{"compound": "trigonal Ti₂SSe₂Te", "space_group": "P3m1", "method": "BEEF-vdW", "DOS within ~0.2 eV of EF [states/eV per atom]": 0.411}
{"compound": "rock-salt zirconium nitride", "space_group": "Fm-3m", "system": "-0.8% biaxial strain in the (110) plane", "method": "HSE", "DOS within ~0.2 eV of EF [states/eV per atom]": 0.283, "average Fermi velocity [10⁵ m/s]": 11.72}
{"compound": "tetragonal PtPd₂V", "space_group": "P4/mmm", "method": "PBEsol+DMFT", "maximum long-time d-shell magnetic moment in the paramagnetic phase [Bohr magnetons]": 1.457, "highest instantaneous on-site magnetic moment of the d electrons [Bohr magnetons]": 2.288, "quasi-particle mass in units of the bare band mass": 2.261}
{"compound": "tetragonal Zn₃WTi₄", "space_group": "P4/mmm", "method": "GGA-PBEsol", "DOS within ~0.2 eV of EF [states/eV per atom]": 0.708, "Hill shear modulus [GPa]": 61.11, "aggregate Young's modulus Y (VRH) [GPa]": 159.8, "elastic modulus C11 [GPa]": 192.8, "elastic modulus C12 [GPa]": 127.3, "elastic modulus C13 [GPa]": 110.3}